Simulation summary

Within r2SCAN+rVV10, tetragonal Cu<sub>2</sub>HfO<sub>4</sub> (I4<sub>1</sub>/a, tetragonal) is found to have a magnetic moment of 0.00 Bohr magnetons per atom.
Within DFT-r2SCAN, orthorhombic Li<sub>2</sub>BON (Pmmn, orthorhombic) is found to have a magnetic moment of 0.00 Bohr magnetons per atom.
Within r2SCAN+U, orthorhombic Cu<sub>3</sub>PdO<sub>4</sub> (Pmmm, orthorhombic) is found to have a magnetic moment of 0.00 Bohr magnetons per atom.
Within DFT-r2SCAN, tetragonal LaNiMn<sub>2</sub>N<sub>3</sub> (P4/nmm, tetragonal) is found to have a magnetic moment of 0.02 Bohr magnetons per atom.
Sr2GeO3 (P-1) was studied in DFT-r2SCAN, where its magnetic moment equals 0.00 Bohr magnetons per atom.
Within DFT-r2SCAN, orthorhombic ZnCoFe<sub>2</sub>V<sub>2</sub>O<sub>10</sub> (Pmn2<sub>1</sub>, orthorhombic) is found to have a magnetic moment of 0.00 Bohr magnetons per atom.
orthorhombic Sr<sub>2</sub>LaScO<sub>5</sub> (P2<sub>1</sub>2<sub>1</sub>2, orthorhombic) was studied in DFT-r2SCAN, where its magnetic moment equals 0.00 Bohr magnetons per atom.
Within r2SCAN+U+rVV10, CoWO3(SeO4) (Cm, No. 8) is found to have a magnetic moment of 0.00 Bohr magnetons per atom.
Within r2SCAN+U, triclinic ZnNiZrO<sub>5</sub> (P-1, triclinic) is found to have a magnetic moment of 0.00 Bohr magnetons per atom.
monoclinic CaMn<sub>2</sub>GeN<sub>4</sub> (Pc, monoclinic) was studied in DFT-r2SCAN, where its magnetic moment equals 0.00 Bohr magnetons per atom.
trigonal Fe<sub>2</sub>Co (P-3m1, trigonal) was studied in DFT-r2SCAN, where its magnetic moment equals 2.44 Bohr magnetons per atom.
trigonal CoAgSnGe<sub>2</sub> (P3<sub>1</sub>21, trigonal) was studied in DFT-r2SCAN (remark: the magnetic order is undecided), where its magnetic moment equals 0.02 Bohr magnetons per atom.